First-principles data

Task: estimate the r²SCAN+rVV10 result for the band of the O-C stretch of CH3 bonded to O (one mode per cell) at the reacting site after the step O-H* + SiMe3(OMe) → O-SiMe2(OMe)* + CH4 on a-SiO₂ with 4.1 surface OH sites per nm² (simulation cell of 1.5 nm²) (remark: such values missed their lab check in r2SCAN+rVV10; one small patch, and a learned potential made the glass; the product may have lower forms).
Answer: band position (harmonic approximation) 1054 cm^-1